SiP2 (silicon diphosphide) (R-3m) | r2SCAN+rVV10 | crystallographic density Dx 2.93 g/cc | crystal binding energy relative to isolated atoms 3.98 eV per atom | N(EF) 0.232 per eV per atom
TaZr2C3 (Immm) | DFT (PBE) | crystallographic density Dx 8.96 g/cc | energy relative to competing phases 10 meV atom⁻¹ | crystal binding energy relative to isolated atoms 8.15 eV per atom | N(EF) 0.25 per eV per atom
Nb3SbTe3 (P63/m) | r2SCAN+rVV10 | crystallographic density Dx 7.25 g/cc | energy relative to competing phases 8 meV atom⁻¹ | crystal binding energy relative to isolated atoms 4.88 eV per atom | N(EF) 0.32 per eV per atom
PrFeSi2 (Cmcm) | DFT (PBE) | crystallographic density Dx 5.94 g/cc | energy relative to competing phases 23 meV atom⁻¹ | N(EF) 0.58 per eV per atom